We ran HSE06 on Pd$_{\mathrm{Ti}}$ in baddeleyite-type titanium(IV) oxide (1 in 8) and found that its calculated widest gap near the Fermi level is 2.981 eV and its calculated gap between filled and empty levels is 2.981 eV. Measurements on undoped TiO2 (anatase, I41/amd) find a band gap of 3.2 eV (bulk).
When Pt$_2$AgSe$_3$ in No. 164 is calculated with SOGGA11-X (remark: doubtful), the calculated widest gap near the Fermi level is 1.952 eV and the calculated gap between filled and empty levels is 1.952 eV.